Calculated properties

Q: What does PBEsol give for InGa₂Al₃As₃P₃ in P1, #1?
A: The formation energy is -0.38 eV per atom.

Q: What does PBE give for TaSi2C2Sn in P3m1?
A: The formation energy is 0.22 eV per atom.

Task: estimate the PBE result for ZrTi2C3 in Immm.
Answer: formation energy -0.83 eV per atom

Q: What does r²SCAN give for Ta3WGe4Si4 in Cm?
A: The formation energy is -0.21 eV per atom.

Q: What does PBEsol give for a 2D slab of SnHf₂Se₆?
A: The formation energy is -0.96 eV per atom.

Task: estimate the PET-OMat-S (machine-learned potential) result for Hf₆ZrTiN₈ in Fm-3m, #225.
Answer: formation energy -1.80 eV per atom

Task: estimate the LDA result for Ni₂ZnCu in Fm-3m, #225.
Answer: formation energy -0.14 eV per atom

Task: estimate the PBE result for MoSiC2 in P63mc.
Answer: formation energy 0.29 eV per atom

Q: What does PET-OMat-S (machine-learned potential) give for Ta₂W₂CN₃ in P3m1, #156?
A: The formation energy is -0.65 eV per atom.

Task: estimate the PBEsol result for Ta2MoCN2 in Amm2.
Answer: formation energy -0.88 eV per atom

Task: estimate the SevenNet-l3i5 (machine-learned potential) result for HfZrVSe₆ in P3m1, #156 (remark: doubtful: it includes the strain energy of another functional's geometry).
Answer: formation energy -0.85 eV per atom

Task: estimate the PBE result for ordered In₀.₅Ga₀.₅As in Amm2, #38.
Answer: formation energy -0.28 eV per atom